Simulation summary

Formula  Symmetry  System  Functional  Remark  Result
amorphous InGaZnO4 bearing 6.9 OH groups per square nanometer  -  surface Ga atom (bonded to 4 O, and to F of the adsorbate; 1.1 Å below the adsorbate-free surface's top heavy atom) beside the adsorbed product of the step O-H* + WF6 → O-WF5* + HF, coverage 0.86 × 10¹⁴ cm⁻²  HSE06 ΔSCF on r2SCAN+rVV10 geometries  its lab check passed, but had no case like this; one small patch, and a learned potential made the glass; the surface is metastable, as it has a lower form; its calibration, in a metal, may not carry over; the product may have lower forms  binding energy E_b of the gallium 2p3/2 level with respect to the vacuum level of the surface without adsorbates (calibrated to one measured line) 1122.64 eV
α-cristobalite SiO2(101) surface with 4.9 single silanol groups per nm²  -  N atom (in C2H8NSi; bonded to H, C and Si; accepting an H bond from O, donating an H bond to O) of the adsorbed product of the step O-SiH2(NEt2)* → O-SiH2(NHEt)* + CH2=CH2 (earlier: SiH2(NEt2)2 binds at O-H and loses NEt2 as HNEt2), coverage 0.61 × 10¹⁴ cm⁻²  r2SCAN ΔSCF on r2SCAN+rVV10 geometries  not checked against measurements; the product may have lower forms  core-level N 1s binding-energy shift (relative to N bonded to 2 C and Si in gaseous SiH2(NEt2)2) 0.84 eV; initial-state part of the N 1s shift (relative to N bonded to 2 C and Si in gaseous SiH2(NEt2)2) 1.13 eV; final-state (screening) part of the N 1s shift (relative to N bonded to 2 C and Si in gaseous SiH2(NEt2)2) -0.29 eV
vacuum-separated HfO2 (101) slab containing 5 cation planes and constructed from the tetragonal structure (space group P42/nmc)  -  hkl in the 3.6 × 3.6 × 5.2 Å cell setting, O → 2 F substitution at a coverage of 1 per 45 Å² on each surface  LDA on r2SCAN+rVV10 geometries  not checked against measurements  parent bulk phase energy with the monoclinic (P21/c) bulk set to zero 114.6 meV per cation
adsorption structure of AlCl3 on bare, non-hydroxylated m-ZrO2(-111)  -  adsorbed as the whole molecule, 0.75 per square nanometre  RPBE-D3//r2SCAN+rVV10  not checked against measurements; counts from the monomer, though the vapour can be largely dimers; at best metastable, as a reacted form is lower in r2SCAN+rVV10  E_ads (negative for stable adsorption) -2.88 eV
gas-phase dissociative electron attachment e⁻ + AsH(vinyl) → As(vinyl)⁻ + H  -  -  ωB97M-V//ωB97X-D3(BJ)  not checked against measurements  thermochemical threshold at 0 K 1.89 eV
SiCl2 on clean Ru(0001)  -  adsorbed as the whole molecule, 0.99 per square nanometre  r2SCAN+rVV10  at best metastable, as a reacted form is lower in r2SCAN+rVV10  substrate deformation energy E_def,sub 0.12 eV; energy cost of distorting the adsorbate from its free geometry to its adsorbed geometry 0.11 eV; interaction term of the adsorption energy, with adsorbate and surface in their deformed geometries -4.10 eV; nonlocal dispersion contribution to the adsorption energy -0.42 eV; ZPE change on adsorption 0.04 eV; maximum harmonic frequency of the adsorbate 573 1/cm
Al-doped m-HfO2 (P21/c), 6.25 cat% Al, with 1.56% compensating O vacancies  -  epitaxially strained to the (001) plane of the polar phase at -1% biaxial strain, in its own lowest-energy orientation, single Hf30Al2O63 SQS  r2SCAN+rVV10  -  V/N_cation 33.42 Å^3; mean in-plane stress (tensile positive) -4.3 GPa
gaseous Mo(CO)2⁺  -  cation of: dicarbonylmolybdenum  ωB97M-V//ωB97X-D3(BJ)  -  ground-state multiplicity 6
ScAl3  -  densely packed, square-faceted A step on the (111) facet, L12 structure, unreconstructed, one layer high, from the vicinal (112) surface with terraces 6.7 Å wide, lowest-energy edge termination in PBEsol at midway chemical potentials, whose least coordinated atom is Sc with 7 neighbours, with 0.33 more Sc atoms per period than the crystal and its terraces would have  DFT (PBEsol)  such dipoles came out smaller than the few measured ones  dipole moment per step-edge period μ_step (positive for a work function decrease) 0.528 D
(2×1)-reconstructed Si(001) slab with the remaining surface sites capped by Cl atoms  -  reaction SiH2Br2(g) → SiH2Br* + Br* (dissociative adsorption) at the two atoms of one dimer (bare Si and bare Si), 2.36 nm² supercell  transition-state theory on r2SCAN+rVV10  this method missed its lab check on barriers  log10 of the pseudo-first-order rate constant (s⁻¹) for reaction of a free site with the gas at 1 Torr and 600 °C 4.1; log10 of the pseudo-first-order rate constant (s⁻¹) for reaction of a free site with the gas at 1 Torr and 800 °C 3.5; log10 of the pseudo-first-order rate constant (s⁻¹) for reaction of a free site with the gas at 1 Torr and 1000 °C 3.2; log10 surface reaction rate constant (s⁻¹, from the adsorbed state, 400 °C) 11.4; log10 surface reaction rate constant (s⁻¹, from the adsorbed state, 600 °C) 11.5; log10 surface reaction rate constant (s⁻¹, from the adsorbed state, 800 °C) 11.6
substitutional Ge on the S site in freestanding 1T-HfS2 monolayer  -  -  dielectric-dependent range-separated hybrid r2SCAN  such values missed their lab check  E(0/-) - E_VBM 2.23 eV; E_CBM - E(0/-) 0.83 eV; (0/-1) charge transition level relative to the vacuum level -5.27 eV; E(-/2-) - E_VBM 2.59 eV; E_CBM - E(-/2-) 0.46 eV; (-1/-2) charge transition level relative to the vacuum level -4.90 eV
Zn,O-codoped wurtzite GaN with 4.17% of the cation sites occupied by Zn and 4.17% of the anion sites by O  -  stress-free, Ga46Zn2N46O2 SQS supercell, one configuration  r2SCAN+rVV10  -  V/N_cation 22.67 Å^3; c/a 1.628; mean dimensionless internal parameter, u 0.3766
the gas-phase dissociative ionization e⁻ + AcOEt → CH3CHOC(O)CH3⁺ + H + 2 e⁻  -  parent molecule: ethyl acetate  r2SCAN-D4//ωB97X-D3(BJ)  -  thermochemical threshold at 0 K 10.61 eV
process ClNO(g) + e⁻ → NCl(g) + O⁺(g) + 2e⁻  -  -  CCSD(T)//ωB97X-D3(BJ)  not checked against measurements  thermochemical threshold at 0 K 18.77 eV
reaction Ir(MeCp)(chd)* + O* → Ir(MeCp)* + cyclo[CH(O)CHCH2CH2CHCH]* on Ir(211)  -  chd: 1,3-cyclohexadiene  harmonic transition-state theory on optB88-vdW//rev-vdW-DF2  the same calculation in rev-vdW-DF2 missed its lab check on barriers; a much lower path may exist; only an estimate, as no saddle converged  log10(k_f/s⁻¹) at 200 °C, per site at unit coverages -16.3; log10(k_f/s⁻¹) at 300 °C, per site at unit coverages -11.1; log10(k_f/s⁻¹) at 400 °C, per site at unit coverages -7.5; log10 of the backward rate constant in site⁻¹ s⁻¹ at 300 °C and unit coverages -10.6
La3Te4  I-43d  r2SCAN structure  DFT (r2SCAN)  without dispersion, so weakly bound layers or chains may lie too far apart  average Fermi velocity 2.43 ×10⁵ m/s